First-principles data

P12 Ru19 Yb5 (P-62m, No. 189)
functional: r2SCAN
atomic volume: 14.7 Å^3/atom

Al2 Ca3 Pd4 (C2/m, No. 12)
functional: r2SCAN
average Bader volume per Ca atom: 14.8 Å³
average Bader volume per Pd atom: 30.0 Å³
average Bader volume per Al atom: 13.5 Å³

Zr3IrN (Cmcm)
functional: r2SCAN
reflectance at a wavelength of 450 nm: 45 %
reflectance at a wavelength of 550 nm: 52 %
reflectance at a wavelength of 633 nm: 54 %
reflectance at a wavelength of 650 nm: 54 %

N4 Np1 Tb2 (Pbam, No. 55)
functional: r2SCAN
c-axis electron effective mass: 0.87 m₀
electron m* (∥ a): 0.90 m₀
conduction-band effective mass along b: 8.5 m₀

C14H10Cl2Fe2O4Si (C2/c, No. 15), 57Fe Mössbauer spectrum
functional: r²SCAN+rVV10
Fe isomer shift δ (vs. α-Fe): -0.13 mm/s
nuclear quadrupole splitting of Fe: 1.45 mm/s
Vzz at the Fe nucleus: 8.41 ×10²¹ V/m²
ηQ(Fe): 0.46

P2 Pt2 Sr1 Y1 (P-3m1, No. 164)
functional: r2SCAN
unscreened Drude plasma energy: 4.05 eV
lowest of the three principal unscreened plasma energies: 0.56 eV
position of the lowest plasmon resonance: 15.74 eV
localized surface plasmon resonance quality factor −ε1/ε2 at 633 nm: 0.37
solar-weighted absorptance of an optically thick sample: 49 %
daylight transmittance of a 10 nm film: 53 %

Ba1 Ga1 Mg2 Si1 (I4mm, No. 107)
functional: r2SCAN
remark: metallic, and in good metals electrons carry most of the heat
κe (Wiedemann–Franz, 300 K): 33 W/(m·K)
bulk/shear modulus ratio: 1.24
longitudinal elastic wave velocity (vl): 5.09 km s⁻¹
shear sound velocity: 3.18 km s⁻¹
average elastic wave velocity vm: 3.50 km s⁻¹
characteristic Debye temperature Θ: 357 K
amorphous limit of the lattice thermal conductivity: 0.75 W/(m·K)

C1 Ga6 Ta10 (P-31m, No. 162)
functional: r2SCAN
nearest-neighbour bond length d(Ta–C): 2.24 Å
NN Ta–Ta separation: 2.63 Å
nearest-neighbour bond length d(Ta–Ga): 2.68 Å

Mg1 Mn1 P1 (P4/nmm, No. 129)
functional: r2SCAN
maximum local spin magnetic moment μ_spin within a sphere: 3.15 Bohr magnetons

C18H20N6O10 (C2, No. 5)
functional: r²SCAN+SOC
r²SCAN energy gap with spin-orbit interaction: 2.11 eV

Br5 Cs2 Sb1 (I4mm, No. 107)
functional: HSE06
calculated Eg^dir: 3.66 eV
calculated Eg^SOC: 3.23 eV
calculated direct gap Eg,dir with spin-orbit coupling included: 3.58 eV

δ-Ni2Al3
functional: r2SCAN
ε2^inter(0.5 eV): 23
ε2^inter(0.75 eV): 17
ε2^inter(1 eV): 9.4
ε2^inter(1.25 eV): 15
ε2^inter(1.5 eV): 15
ε2^inter(2 eV): 14